hexagonal AuScGe (space group P6_3mc), (10-11) face by r²SCAN → surface energy 1.37 J/m²
rhombohedral PtTi3N (space group R-3c), neutral N vacancy (V_N), nitrogen-rich environment by r²SCAN → defect formation energy 4.76 eV
triclinic Ni7MgBa8F32 (space group P1) by r²SCAN+U (remark: the magnetic order is undecided) → net moment 0.04 μB per atom
hexagonal antiperovskite Ba3SbN (space group P6_3/mmc) by HSE06 → theoretical least direct gap 1.43 eV, theoretical band gap with spin-orbit coupling 1.30 eV
orthorhombic ThSmPo6 (space group Amm2) by r²SCAN+D4 → bulk modulus 38 GPa
Zr8O2N (space group P-3m1), (0001) surface by r²SCAN → work function 3.87 eV
triclinic MnCaP2O7 (space group P-1) by r²SCAN+U → shear modulus 40 GPa, Young's modulus 100 GPa
monoclinic MoSc3N4 (space group P2/c) by r²SCAN → largest atomic moment 0.93 μB, magnetisation 0.00 T